r2SCAN run on amorphous Ga-Zn oxide (Ga:Zn = 1:1), Zn atom (bonded to 4 O; 3.45 Å from the defect) at an O vacancy holding one H (charge +1; as H on metal; the missing O was bonded to 2 Ga and 1 Zn; nearest metals Ga at 1.8 Å, Ga at 2.7 Å, Zn at 3.0 Å, Zn at 3.5 Å and Ga at 3.6 Å) (remark: such values missed their lab check; a learned potential made the glass) finished: ⁶⁷Zn quadrupole coupling constant (C_Q) = 16.5 MHz, quadrupolar asymmetry = 0.16
LAK on r²SCAN geometries run on amorphous In-Zn oxide (In:Zn = 1:3), Zn atom (bonded to 3 O and 1 H; to 4 O without the defect; 1.80 Å from the defect) at an O vacancy holding two H (charge +2; as one H on metal and a hydroxyl; the missing O was bonded to 4 Zn; nearest metals Zn at 1.9 Å, Zn at 1.9 Å, Zn at 2.1 Å, Zn at 3.2 Å and Zn at 3.4 Å) (remark: such values missed their lab check; a learned potential made the glass) finished: ⁶⁷Zn quadrupole coupling constant (C_Q) = -18.9 MHz